First-principles data

| crystal | space group | system | method | remark | result |
|---|---|---|---|---|---|
| missing O atom near the interface of amorphous La2O3 with amorphous HfO2 | - | 2.3 Å into the amorphous La2O3 from interface 1, total charge +1, reaction: H in the O vacancy → the vacancy + H on a nearby anion | HSE06 + transition-state theory with a kT/h prefactor | one path at one site in one model; may include a change elsewhere in the stack; not checked against measurements | lg(kf/s⁻¹), ZPE-corrected, at 125 °C -12.2; lg(kf/s⁻¹), ZPE-corrected, at 400 °C -1.7 |
| V_S–Cl pair near the amorphous HfO2/1L WS2 heterointerface | - | 1.5 Å from interface 1 in monolayer WS2 | HSE06+D3(BJ) | one site in one model; its depth differs with its charge | net spin polarization N↑ − N↓ in charge state -2 1 Bohr magnetons; shortest bond distance from the Cl atom, to a neighbouring Hf, charge state -2 2.510 angstrom; atomic charge of Cl in the intrinsic atomic orbital basis, charge state -2 -0.48 e; largest Hirshfeld-projected spin on any one atom, an W atom, charge state -2 0.45 Bohr magnetons |
| amorphous SiO2 with 4.1 OH per nm² | - | band of the O-H stretch of hydrogen-bonded OH bonded to Si (the higher in wavenumber of 2 such; one mode per cell) at the reacting site after the step O-H* + O-Hf(OH)3* → (O)2Hf(OH)2* + H2O (earlier: HfCl4 binds at O-H and loses Cl as HCl, then H2O replaces the grafted group's Cl with OH, releasing HCl (three times)), 1.5 nm² cell | rev-vdW-DF2 | not checked against measurements; one small patch, and a learned potential made the glass; the product may have lower forms | IR intensity per cell with the field normal to the surface 9.6 km/mol |
| Al7BN8 | Cm | Cr on Al's site, an ordered alloy, on the 4b site with 4 N neighbours at a mean 1.90 Å | r2SCAN | - | nearest-neighbor Cr-N distance (charge state 0) 1.93 angstrom; off-center distance of the Cr dopant, charge state 0 0.12 angstrom; nearest-neighbor Cr-N distance (charge state -1) 2.03 angstrom; off-center distance of the Cr dopant, charge state -1 0.22 angstrom |
| α-Al2O3 | - | magnesium on the aluminum site, charge +1, spin 1, about C1 symmetry, nucleus: Al with 6 O at 1.83 to 1.99 Å, 6.6 Å from the atom with the most spin | PBEsol on HSE06 geometries | the isotropic part lacks core polarization | ²⁷Al isotropic hyperfine coupling constant -7.72 MHz; b(²⁷Al) = (A∥ − A_iso)/2 0.19 MHz |
| Mo_i in a-SiCN:H ([H] = 21 at.%) | - | defect charge 0, ensemble average over cells | DD-PBE0 on r2SCAN geometries | not checked against measurements; the glass is a bond-switching model; the guest binds to a flaw of the glass in some cells; a lower path may be missing; the glass settles at the lowest site, which raises the barrier | barrier to diffuse 10 Å from its lowest-energy site 5.68 eV |
| diamond cubic Si | Fd-3m | Bi on Si's site next to Sb on Si's site, net spin 0 μB at charge +2 and 1 μB at charge +1 | HISS | the pair isn't bound at some charges; this method missed its lab check | (+/2+) double donor level above the valence band 1.06 eV; (+/2+) double donor level below the conduction band 0.36 eV |
| freestanding (111)-oriented HfO2 thin film 6 cation layers thick, cut from the ferroelectric orthorhombic Pca2_1 phase | - | polar axis c, with 1 × (OH⁻ added on the positive face and H⁺ added on the negative face), doped with 1 Si for Hf per 45 Å² cell, dopants in the outermost cation layer at the polarization's negative face | r2SCAN+rVV10 | not checked against measurements; includes a lasting rearrangement of the host | layer-resolved mean bond-vector change on doping, cation layer 1 from the positive polar surface 0.00 angstrom; layer-resolved mean bond-vector change on doping, cation layer 2 from the positive polar surface 0.00 angstrom; layer-resolved mean bond-vector change on doping, cation layer 3 from the positive polar surface 0.01 angstrom; layer-resolved mean bond-vector change on doping, cation layer 4 from the positive polar surface 0.02 angstrom; layer-resolved mean bond-vector change on doping, cation layer 5 from the positive polar surface 0.08 angstrom; layer-resolved mean bond-vector change on doping, cation layer 6 from the positive polar surface 0.48 angstrom |
| bare (110) face of InAs | - | surface As atom (bonded to 3 In, and to In of the adsorbate; 0.3 Å below the adsorbate-free surface's top heavy atom) beside the adsorbed product of the step InMe3 → InMe2* + Me*, coverage 0.64 × 10¹⁴ cm⁻² | r2SCAN ΔSCF on r2SCAN+rVV10 geometries | its lab check passed, but had no case like this; the product may have lower forms | As 3d5/2 binding energy shift relative to the substrate peak 0.14 eV; As 3d5/2 initial-state shift vs. the substrate line -0.01 eV; As 3d5/2 final-state shift vs. the substrate line 0.15 eV |
| the reaction SiH2I2* → SiH2I* + I* on Si-terminated NbSi2(10-12) precovered with 6.5 Br per nm² | - | 1.53 nm² cell | harmonic transition-state theory on RPBE//rev-vdW-DF2 | the surface itself rearranges; the layer rearranges into a higher form than its reference, and a lower one may exist; the barrier may be too low, as DFT didn't follow the whole path; the reactant is unbound in this method, so this means little | log10 of the forward rate constant in s⁻¹ at 200 °C -14.6; log10 of the forward rate constant in s⁻¹ at 300 °C -10.0; log10 of the forward rate constant in s⁻¹ at 400 °C -6.7 |
| bare (110) face of InP | - | surface P atom (bonded to 3 In, and to Si of the adsorbate; 0.4 Å below the adsorbate-free surface's top heavy atom) beside reacted Si2Cl6 (split into Cl5Si2 (on P) and Cl (on In)), coverage 0.68 × 10¹⁴ cm⁻² | r2SCAN+rVV10 | other products may be lower | min. P-In bond distance 2.57 angstrom; longest P–In bond 2.66 angstrom; phosphorus–silicon bond distance to the adsorbate 2.20 angstrom |
| a shorted capacitor of wurtzite Al0.67Sc0.33N (0001) between Pt(111) electrodes | - | 8 cation planes thick, ordered alloy with zigzag chains of the rarer cation, fcc Pt strained to fit the film, abrupt single-domain model, with 1 N removed and 1 O added for each outermost cation at its top interface, polarized toward the top interface | r2SCAN+rVV10 | not checked against measurements; a band edge is near the Fermi level in r2SCAN+rVV10, so carriers may spill into the film | polarisation perpendicular to the film for its central atomic structure at E = 0, relative to the h-BN-like layered phase 93.5 μC/cm²; electric flux density at the center of the film 88.7 μC/cm² |
| amorphous ternary oxide containing indium and gallium in a mole ratio of 1 to 1 | - | Ga atom (bonded to 5 O; 2.32 Å from the defect) at interstitial H (charge -1; as a hydroxyl; nearest metals Ga at 2.3 Å, Ga at 2.6 Å, In at 2.6 Å, In at 2.9 Å and Ga at 3.1 Å) | r2SCAN | such values missed their lab check; a learned potential made the glass; metals trap two of the electrons, and in HSE06 such forms are almost never as stable as charge +1; includes a lasting rearrangement of the glass | C_Q (e²qQ/h) of ⁷¹Ga -30.2 MHz; EFG asymmetry parameter η 0.23 |
| the aqueous cleavage of the Ge-O bond of Ge(OH)3-OSiH3 (a cluster model of SiGe's oxide) by H3PO4 | - | no further explicit waters, etchant at 1 mol/L, associative path | ωB97M-V/SMD//B3LYP-D4 | this method missed its lab check | Gibbs free energy barrier at 25 °C (largest rise from the reactants or any preceding minimum) 44.2 kJ mol⁻¹; log10(k_Eyring/s⁻¹) per bond at 25 °C with 1 mol/L etchant 5.1; log k2 (Eyring, per bond, k2 in M⁻¹ s⁻¹, 25 °C, infinite dilution) 5.1 |
| Hf | P63/mmc | Ir dissolved | PBEsol on r2SCAN geometries | the same calculation in r2SCAN missed its lab check; this route is in doubt | equilibrium interstitial diffusion activation energy Q, measured from its lowest-energy site 2.02 eV |
| hexagonal La2O3 | P-3m1 | complex of yttrium on the lanthanum site and the oxygen self-interstitial, charge -1, spin 1/2, about Cs symmetry, nucleus: O with 4 La at 2.28 to 2.44 Å and 1 O at 2.51 Å, 2.51 Å from the atom with the most spin | r2SCAN on HSE06 geometries | this charge is never the stable one | quadrupolar coupling constant χ of oxygen-17 0.99 MHz; Voronoi spin population of the atom 0.028 electrons |
| Zn2SnO4 (P4122) doped to 1.5×10²¹ cm⁻³ with Mo on the Sn sublattice (12.5% of sites) | - | without spin-orbit coupling, periodic arrangement of neutral dopant atoms, undoped bulk r2SCAN cell dimensions | TASK on r2SCAN geometries | not checked against measurements | projection of the CBM state onto Mo 3.1 %; Ec(minority spin) − Ec(majority spin) 0.015 eV |
| gaseous AlH2(SiMe3) | - | name: dihydrido(trimethylsilyl)aluminium | binary-encounter-Bethe (BEB) theory on G0W0 levels//ωB97X-D3(BJ) | not checked against measurements | Maxwellian EII rate coefficient at kT_e = 2 eV 5.8e-16 m³/s; Maxwellian EII rate coefficient at kT_e = 3 eV 4.5e-15 m³/s; Maxwellian EII rate coefficient at kT_e = 5 eV 2.8e-14 m³/s; Maxwellian EII rate coefficient at kT_e = 10 eV 1.4e-13 m³/s |
| SiCl3–H bond-breaking step SiHCl3* → SiCl3* + H* on Si-terminated TaSi2(10-12) with 7.9 CH3O nm⁻² preadsorbed | - | A = 1.53 nm² | harmonic transition-state theory on r2SCAN+rVV10//rev-vdW-DF2 | the same calculation in rev-vdW-DF2 missed its lab check on clean surfaces' barriers; the layer has a lower arrangement that the search missed; the surface itself rearranges; counts from the reactant's rearranged layer; the search may have missed a lower arrangement of the layer; may include a further rebuilding of the surface; the barrier may be too low, as DFT didn't follow the whole path; may be too fast, as any rise to the separated fragments isn't counted | log10 of the reactive uptake coefficient at 300 °C, excluding site blocking by the layer -4.0 |
| third transition state (TS3) in the mechanism by which HF breaks the Ge–O bond of Ge(OH)3-OGe(OH)3 (a cluster representing GeO2) in water | - | 1 further explicit water, etchant at 1 mol/L, associative path; at this point: 2 H transfers | B3LYP-D4/C-PCM | - | Ge–O(leaving group) distance 1.886 angstrom; imaginary frequency (absolute value) 524 1/cm |
| interstitial Co in amorphous SnO2 | - | EF at midgap | DD-PBE0 on r2SCAN geometries | not checked against measurements; a learned potential made the glass | most stable charge state 2 e |
| the reaction HCHO* → HCO* + H* on Ir(111) precovered with 2.9 PF3 per nm² | - | 1.03 nm² cell | optB88-vdW//rev-vdW-DF2 | the same calculation in rev-vdW-DF2 missed its lab check on clean surfaces' barriers; any barrier to entering the layer is left out; the saddle is mainly another motion than the bond's breaking | saddle-point energy with respect to the gaseous reactant -0.92 eV |
| B1 MgO | - | sulfur on the oxygen site, charge +3, spin 1/2, about C1 symmetry, nucleus: O with 1 S at 1.69 Å and 4 Mg at 2.08 to 2.30 Å, 1.69 Å from the atom with the most spin | HSE06 | this charge is never the stable one | smallest-magnitude principal value of the ¹⁷O hyperfine tensor 4.10 MHz; ¹⁷O principal hyperfine coupling constant (middle by magnitude) 8.84 MHz; principal component of A(¹⁷O) with the largest absolute value -9.77 MHz; core-polarisation term of the isotropic ¹⁷O HFCC 1.75 MHz |
| amorphous ternary oxide containing indium and zinc in a mole ratio of 5 to 1 | - | O atom (neighbours In at 2.13 Å (which has 5 O), In at 2.13 Å (6 O), In at 2.17 Å (4 O), Zn at 2.21 Å (5 O); 2.9 Å from the defect) at an O vacancy with one H 2.3 Å away (charge 0; as H on metal; the missing O was bonded to 3 In; the metals nearest to the vacant site are In at 1.9 Å, In at 2.1 Å, In at 2.2 Å, In at 2.9 Å and In at 3.3 Å) | HSE06 on r2SCAN geometries | a learned potential made the glass; it may ionize in a larger cell; this form is never the stable one in HSE06 | atomic s spin population ρs in the PAW sphere 0.005 electrons; p-projected spin density integrated over the atomic PAW sphere 0.043 electrons |